rock-salt CaS, Na substitutional on Ca by r2SCAN with HSE06 band edges (remark: further charges may be stable) → unpaired electrons (charge 0) 1, unpaired electrons (charge -1) 0.00
LaTa3O9 (C2/m), Ta vacancy, site 4i at 0.42 0 0.26 by r2SCAN with HSE06 band edges (remark: further charges may be stable) → unpaired electrons (charge +3) 0.00, unpaired electrons (charge +2) 1, unpaired electrons (charge -1) 2, unpaired electrons (charge -5) 0.00
Ga3AlP4 (I-42m), Cr on Ga's site, site 2a at 0 0 0 by r2SCAN with HSE06 band edges → unpaired electrons (charge +1) 2, unpaired electrons (charge 0) 3, unpaired electrons (charge -1) 4, unpaired electrons (charge -2) 5
Cd₃SeS₂ (Fdd2), S self-interstitial by r2SCAN+rVV10 with HSE06 band edges → unpaired electrons (charge +1) 1, unpaired electrons (charge 0) 0.00
Ag₂BaO₂ (I4₁/amd), Ba self-interstitial by r2SCAN with HSE06 band edges (remark: further charges may be stable) → unpaired electrons (charge +2) 0.00, unpaired electrons (charge +1) 1, unpaired electrons (charge 0) 0.00
Sn₅MgTe₆ (C2/m), Te vacancy defect, site 8j at 0.24 0.16 0.24 by r2SCAN+rVV10 with HSE06 band edges → unpaired electrons (charge +2) 0.00, unpaired electrons (charge +1) 1
zinc-blende BeS (F4̄3m), S vacancy defect by r2SCAN with HSE06 band edges → unpaired electrons (charge +2) 0.00, unpaired electrons (charge +1) 1, unpaired electrons (charge 0) 0.00
InAsS₄ (I4̄), As on the In site by r2SCAN+rVV10 with HSE06 band edges → unpaired electrons (charge +2) 0.00, unpaired electrons (charge +1) 1, unpaired electrons (charge 0) 0.00, unpaired electrons (charge -1) 1, unpaired electrons (charge -2) 0.00